Computed values

Crystal, Space group, Case, expt., Theory, Remark, Result
L12 CuAu3, -, "substitutional cadmium impurity at the gold site (CdAu), substituted fraction x = 1/24", -, DFT (PBEsol), -, density of states N(E) averaged over approximately EF ± 0.4 eV 0.304 states/eV per atom
SnS (tin monosulfide), No. 83, "substitutional antimony impurity at the sulfur site (SbS) (site 1 of 2), substituted fraction x = 1/16", -, SevenNet-l3i5 (machine-learned potential), doubtful: it includes the strain energy of another functional's geometry, energy of substitution 1.19 eV
HfZrTi2Se8, -, "S substituting for Se (next to 2 Ti and 1 Zr) in a sheet, 1 in 32", -, MACE-MPA-0 (machine-learned potential), -, energy of substitution -0.28 eV
Ga3InPb2O8, No. 166, -, -, SCAN, -, computed band gap 2.04 eV
antifluorite magnesium germanide, -, "substitutional lutetium impurity at the magnesium site (LuMg), substituted fraction x = 1/32", -, optPBE-vdW, -, energy of substitution -0.10 eV
Cu2CaGe, No. 194, "neutral interstitial copper (Cu_i), 32 atoms per supercell", -, DFT (PBEsol), -, density of states N(E) averaged over approximately EF ± 0.4 eV 0.332 states/eV per atom
La2YSn, P4/mmm, -, -, HISS, -, density of states N(E) averaged over approximately EF ± 0.4 eV 0.946 states/eV per atom
Al4InAs3Sb2, No. 5, -, -, DFT (PBEsol), -, atomic volume 26.2 Å3/atom
SnTaZrSe6, No. 8, "two-dimensional (2D) nanosheet, number of layers: 1", -, HSE06+D3(BJ), -, density of states N(E) averaged over approximately EF ± 0.2 eV 0.196 states/eV per atom
Cu3Au5, Amm2, -, -, PET-MAD-S 1.6 (machine-learned potential), -, formation energy 0.01 eV atom⁻¹
Ru2TaTi3, No. 123, "(1 1 0) surface plane, 4.3 Å thin film", -, DFT (r2SCAN), -, surface energy γ 2.39 J/m^2
Al8Cu4La, No. 71, "neutral vacancy on the copper sublattice (VCu), 26-atom simulation cell, with respect to the elemental phases", -, DFT-LDA, doubtful: it includes the strain energy of another functional's geometry, E_form 1.08 eV
Sn2Pb5S7, No. 2, "(0 0 1) surface plane, 9.2 Å thin film", -, DFT (r2SCAN), -, electron affinity (EA) 3.87 eV
antiperovskite InLa3O, -, "neutral vacancy on the lanthanum sublattice (VLa), 40-atom simulation cell, with respect to the elemental phases", -, hybrid DFT (HSE06), doubtful: it includes the strain energy of another functional's geometry, E_form 1.53 eV
ZrY2Sb3, No. 139, "(1 0 0) surface plane, 8.5 Å thin film", -, hybrid DFT (HSE06), doubtful: it includes the strain energy of another functional's geometry, surface energy γ 1.04 J/m^2
Mg4NiO5, C2/m, "(100) surface, 17.1 Å film", -, vdW-DF-cx, doubtful: it includes the strain energy of another functional's geometry, surface energy γ 3.55 J/m^2
2H-silicon carbide, -, -, band gap = 3.2 eV (2H), AM05, -, computed band gap 2.11 eV
Zn3ZrSc, No. 63, -, -, DFT (r2SCAN), -, formation energy -0.34 eV atom⁻¹
Fe5As, No. 65, "(0 1 0) surface plane, 17.8 Å thin film", -, DFT (PBEsol), -, surface energy γ 3.11 J/m^2
zircon-type lutetium orthovanadate, No. 141, -, band gap = 3.8 eV (single crystal), AM05, -, computed widest band gap in the vicinity of the Fermi level 2.973 eV; computed E_LUMO − E_HOMO 2.973 eV
Ge6C, No. 12, "substitutional arsenic impurity at the germanium site (AsGe) (site 5 of 6), substituted fraction x = 1/24", -, DFT (r2SCAN), -, lattice constant a 16.46 Å; cell length b 3.849 Å; c 9.303 Å; average of the 4 shortest interatomic distances from the doping site 2.457 Å; relative change in volume per atom 0.569 %
InMg2NaSe4, No. 121, "(1 0 0) surface plane, 12.5 Å thin film", -, DFT (PBEsol), -, surface energy γ 0.58 J/m^2
alpha-copper(II) orthovanadate, No. 2, "substitutional tungsten impurity at the vanadium site (W_V), substituted fraction x = 1/4", -, DFT (r2SCAN), -, lattice constant a 5.207 Å; cell length b 5.380 Å; c 6.561 Å; average of the 4 shortest interatomic distances from the doping site 1.792 Å; relative change in volume per atom 2.700 %
Al4ZnAg3Ba2, No. 115, "neutral vacancy on the zinc sublattice (VZn), 40-atom simulation cell, with respect to the elemental phases", -, DFT (r2SCAN), -, E_form 1.08 eV